First-principles data

CaW2B6 (Immm), neutral B vacancy (3-fold site), 27-atom cell by HSE06 hybrid DFT -> DOS near E_F (about ±0.4 eV) 0.251 states/eV per atom
Ge3SiC (Cm), Al-on-Si substitution (AlSi) (next to 1 C), 25% Al doping by DFT (PBEsol) -> DOS near E_F (about ±0.4 eV) 0.102 states/eV per atom
Zn4Au2Mg3 (C2/m), Li-on-Zn substitution (LiZn) (next to 2 Au, 6 Mg and 2 Zn), 1 out of 16 by r2SCAN+SOC -> DOS near E_F (about ±0.4 eV) 0.287 states/eV per atom
RuSnSr2O6 (C2/m) by DFT (PBEsol) -> DOS near E_F (about ±0.4 eV) 0.363 states/eV per atom, electron spin polarization in an energy window around E_F -86.50 %, largest single-site spin moment (m_max) 1.241 Bohr magnetons, formation energy referenced to the Imma phases of SrSnO3 and SrRuO3 52.76 meV atom⁻¹
Pd3Ge4 (R-3m), Co-on-Pd substitution (CoPd) (next to 7 Ge and 1 Pd), 1 out of 12 by BEEF-vdW -> DOS near E_F (about ±0.4 eV) 0.398 states/eV per atom
ZrHf3O (R-3m), Ti-on-Zr substitution (TiZr), 1 out of 7 by BEEF-vdW -> DOS near E_F (about ±0.4 eV) 0.770 states/eV per atom
GaIn2Ag9 (P4/mmm), neutral missing In atom (VIn), 24-atom supercell by r2SCAN meta-GGA -> DOS near E_F (about ±0.4 eV) 0.302 states/eV per atom
Ni2Y5Te (Fmmm), Se-on-Te substitution (SeTe), 1 out of 4 by SOGGA -> DOS near E_F (about ±0.4 eV) 0.993 states/eV per atom
CoSi4 (P3_121), Ge-on-Si substitution (GeSi) (site 2 of 3), 1 out of 24 by HSE06 hybrid DFT -> DOS near E_F (about ±0.4 eV) 0.178 states/eV per atom
LaYP2 (R-3m), Se substituting for P, 25% Se by HSE06 hybrid DFT -> DOS near E_F (about ±0.4 eV) 0.208 states/eV per atom
Al3CoSc2 (P6_3/mmc), Ni-on-Co substitution (NiCo), 25% Ni doping by r2SCAN meta-GGA -> DOS near E_F (about ±0.4 eV) 0.682 states/eV per atom
La2IrGe3 (P6/mmm), Ba substituting for La (next to 12 Ge), 1 in 8 by HSE06 hybrid DFT -> DOS near E_F (about ±0.4 eV) 0.346 states/eV per atom